Computed values

We ran transition-state theory on r2SCAN+rVV10 (no better than guessing on published processes) on the initial uptake of tricarbonyl(trimethylenemethane)ruthenium after the inhibitor butylphosphonic acid (100 Pa; a full layer wherever it stays) on bare Ru(0001) compared with AlN(0001) (0.75 ML NH2 and 0.25 ML NH3 on the top-layer Al sites) (precursor at 10 Pa) (remark: this method missed its lab check on sticking probabilities; first steps on ideal surfaces, not a film's selectivity; this approach missed its lab check on selectivity; uptake on AlN may be too low; uptake on Ru(0001) is rough) and found that its orders of magnitude by which uptake on Ru(0001) is faster than on AlN at 150 °C is -54.7 and its orders of magnitude by which uptake on Ru(0001) is faster than on AlN at 250 °C is -44.5.